Simulation summary

With MS2, we obtain for BAlAsBi (space group #160) (remark: doubtful: it includes the strain energy of another functional's geometry) a formation energy from the elements of 0.13 eV atom⁻¹.
Calculations on Al3ScO6 (space group #6) with PBEsol yield a formation energy from the elements of -3.03 eV atom⁻¹.
Calculations on YI3 (space group P-31m) with PBE+D3(BJ) yield a formation energy from the elements of -1.76 eV atom⁻¹. In the lab, YI3 (R-3) shows a formation enthalpy of -598 kJ/mol (298 K).
With PET-MAD-S 1.6 (machine-learned potential), we obtain for TlRbTe (space group #62) a formation energy from the elements of -0.85 eV atom⁻¹.
Calculations on SnBeCTe (space group #160) with LDA (remark: doubtful: it includes the strain energy of another functional's geometry) yield a formation energy from the elements of 0.70 eV atom⁻¹.
Calculations on TaBa2ScO6 (space group #25) with LAK yield a formation energy from the elements of -3.50 eV atom⁻¹.
Calculations on SbBN2 (space group P-6m2) with rev-vdW-DF2 yield a formation energy from the elements of 1.07 eV atom⁻¹.
With MS2, we obtain for PtZn4SeTe4 (space group #99) (remark: doubtful: it includes the strain energy of another functional's geometry) a formation energy from the elements of 0.00 eV atom⁻¹.
Calculations on AlBNAs (space group #187) with PBE+D3(BJ) yield a formation energy from the elements of -0.17 eV atom⁻¹.
With revPBE, we obtain for NbBiLi2O6 (space group #148) (remark: doubtful: it includes the strain energy of another functional's geometry) a formation energy from the elements of -1.72 eV atom⁻¹.
Calculations on FeTlO2F2 (space group #2) with PBE+U yield a formation energy from the elements of -1.79 eV atom⁻¹.
With PBE+U, we obtain for LiFe11O17 (space group Cm) a formation energy from the elements of -1.70 eV atom⁻¹.
With LAK, we obtain for Nb2ScNaO6 (space group #123) (remark: doubtful: it includes the strain energy of another functional's geometry) a formation energy from the elements of -2.57 eV atom⁻¹.
With PBEsol, we obtain for Co3Cu3Sn2 (space group Pmm2) a formation energy from the elements of 0.04 eV atom⁻¹.
Calculations on NbBiK2O6 (space group #225) with PBEsol yield a formation energy from the elements of -1.90 eV atom⁻¹.
Calculations on Pt2CoPdGe2Si2 (space group Pm) with PBEsol yield a formation energy from the elements of -0.58 eV atom⁻¹.